First-principles data

crystal & space group & functional & bulk modulus K [GPa] & measured \\
\hline
Ti₂W & P3̄m1 & r2SCAN meta-GGA & 165 & - \\
AuScHf₂N₂ & P6₃/mmc & DFT-LDA & 211 & - \\
ZnCoSe₂ & I4̄2d & r²SCAN+rVV10 & 67 & - \\
MgAl₂Te₃Se & Aem2 & r²SCAN+rVV10 & 34 & - \\
CrNb₂AsTe₃ & P2₁/m & r2SCAN meta-GGA & 59 & - \\
BeAl₂Si₃₄C₃₆ & Cm & r2SCAN meta-GGA & 223 & - \\
ZnBeF₄ & P3₁21 & r2SCAN meta-GGA & 13 & - \\
Y3O3ClF2 & P-3m1 & r²SCAN+rVV10 & 70 & - \\
CaAg & Cmcm & r2SCAN meta-GGA & 38 & - \\
Na₂Ba₅Mg₃H₁₈ & R3̄ & r2SCAN meta-GGA & 33 & - \\
PbMoO₄ & I4₁/amd & r2SCAN meta-GGA & 70 & PbMoO4 (I41/a): bulk modulus = 72 GPa \\
Ca2BiI & R-3m & r²SCAN+rVV10 & 27 & - \\
CaThN₂ & R3̄m & r2SCAN meta-GGA & 129 & - \\
In₈As₇NS₃₂ & P4̄ & r²SCAN+rVV10 & 24 & - \\
Be₈(SeO₅)(SeO₄)₇ & P1 & r2SCAN meta-GGA & 33 & - \\
Ba₃NTe & Cmcm & r2SCAN meta-GGA & 23 & - \\